{"compound": "AlTeI", "space_group": "Pnma", "method": "r2SCAN", "formation energy [eV/atom]": -0.68}
{"compound": "MgZrN2", "space_group": "P3m1", "method": "r2SCAN", "formation energy [eV/atom]": -1.52}
{"compound": "ScNiRh2B", "space_group": "P4/mmm, no. 123", "method": "r2SCAN", "formation energy [eV/atom]": -0.75}
{"compound": "AlHfTaO6", "space_group": "P42nm, no. 102", "method": "HSE06", "formation energy [eV/atom]": -3.19}
{"compound": "LiGaAlO2N", "space_group": "Cmc21, no. 36", "method": "HSE06", "formation energy [eV/atom]": -2.01}
{"compound": "YSc2Ge6SbTe12", "space_group": "P-1, no. 2", "method": "r2SCAN", "formation energy [eV/atom]": -0.51}
{"compound": "BiAsO4", "space_group": "C2/c", "method": "r2SCAN+rVV10", "formation energy [eV/atom]": -1.37, "lab value": "BiAsO4 (phase not stated): formation enthalpy -795.21 kJ/mol (298.15 K)"}
{"compound": "W10Mo5Tc3PbSb", "space_group": "Amm2, no. 38", "method": "r2SCAN+rVV10", "formation energy [eV/atom]": 0.03}
{"compound": "La6Sc4Ga3Al2O21(BO3)", "space_group": "C2, no. 5", "method": "HSE06", "formation energy [eV/atom]": -3.24}
{"compound": "Hf3Ge2N2", "space_group": "P-3m1, no. 164", "method": "r2SCAN", "formation energy [eV/atom]": -1.13}
{"compound": "Ag2ThF6", "space_group": "P-62m, no. 189", "method": "r2SCAN+rVV10", "formation energy [eV/atom]": -3.03}
{"compound": "Ra2Nb4O7", "space_group": "I4/mmm, no. 139", "method": "r2SCAN", "formation energy [eV/atom]": -2.63}
{"compound": "LiBaInS3", "space_group": "Imm2, no. 44", "method": "r2SCAN+rVV10", "formation energy [eV/atom]": -1.53}
{"compound": "La5YSc4Al5SiO23N", "space_group": "C2, no. 5", "method": "HSE06", "formation energy [eV/atom]": -3.40}
{"compound": "LiMo3Re3Te8", "space_group": "R3", "method": "r2SCAN+rVV10", "formation energy [eV/atom]": -0.30}
{"compound": "Ir6BeGa4Al", "space_group": "P4mm", "method": "LDA", "formation energy [eV/atom]": -0.54}